{"compound": "Sr2TiMnO6", "space_group": "P4/mmm", "method": "WC", "remark": "not the ground state; doubtful", "electronic density of states near the Fermi level (within about 0.2 eV) [states/eV per atom]": 0.097, "spin polarization around the Fermi energy [%]": 89.75}
{"compound": "MnFe2", "space_group": "No. 69", "method": "DFT-PBE", "electronic density of states near the Fermi level (within about 0.2 eV) [states/eV per atom]": 1.148, "average band velocity magnitude at E_F [10⁵ m/s]": 3.041, "spin polarization around the Fermi energy [%]": 48.06, "largest atomic spin magnetic moment [μ_B]": 2.150}
{"compound": "SrPtIn2", "space_group": "No. 63", "method": "LDA (VWN)", "electronic density of states near the Fermi level (within about 0.2 eV) [states/eV per atom]": 0.445}
{"compound": "Ta2CrMoP4", "space_group": "No. 6", "method": "DFT-PBEsol", "remark": "doubtful", "electronic density of states near the Fermi level (within about 0.2 eV) [states/eV per atom]": 0.546}